Calculated properties

amorphous gallium zinc oxide with an atomic Ga:Zn ratio of 1:2, O atom (bonded to 4 Zn; 3.43 Å from the defect) at interstitial H (charge +1; as a hydroxyl; nearest metals Ga at 2.4 Å, Zn at 2.4 Å, Zn at 2.5 Å, Zn at 2.9 Å and Zn at 3.0 Å) / LAK on r²SCAN geometries (remark: such values missed their lab check; a learned potential made the glass; includes a lasting rearrangement of the glass; the sign means little, as η is near 1) / C_Q(¹⁷O): 1.43 MHz
amorphous indium gallium oxide with an atomic In:Ga ratio of 1:2, O atom (neighbours Ga at 1.95 Å (which has 5 O), Ga at 1.99 Å (5 O), In at 2.15 Å (5 O), In at 2.49 Å (5 O); 2.69 Å from the defect) at an O vacancy holding one H (charge +1; as H on metal; the missing O was bonded to 3 In and 1 Ga; nearest metals Ga at 1.9 Å, In at 2.1 Å, In at 2.3 Å, In at 2.7 Å and In at 3.6 Å) / HSE06 on r²SCAN geometries (remark: such values missed their lab check; a learned potential made the glass; the sign means little, as η is near 1) / C_Q(¹⁷O): -2.37 MHz / electric field gradient asymmetry parameter: 0.99
amorphous Ga-Zn oxide (Ga:Zn = 5:1), O atom (bonded to 2 Ga and 1 Zn; 2.88 Å from the defect) at an O vacancy holding two H (charge 0; as two H on metals; the missing O was bonded to 3 Ga; nearest metals Ga at 1.8 Å, Ga at 2.1 Å, Ga at 2.2 Å, Ga at 3.1 Å and Zn at 3.4 Å) / HSE06 on r²SCAN geometries (remark: such values missed their lab check; a learned potential made the glass) / C_Q(¹⁷O): 5.52 MHz
amorphous gallium zinc oxide with an atomic Ga:Zn ratio of 1:1, O atom (bonded to 2 Ga and 2 Zn; 2.84 Å from the defect) at an O vacancy holding two H (charge 0; as two H on metals; the missing O was bonded to 1 Ga and 2 Zn; nearest metals Ga at 1.8 Å, Zn at 2.0 Å, Zn at 2.1 Å, Zn at 2.8 Å and Zn at 3.7 Å) / DFT-r2SCAN (remark: such values missed their lab check; a learned potential made the glass) / C_Q(¹⁷O): 3.02 MHz / electric field gradient asymmetry parameter: 0.57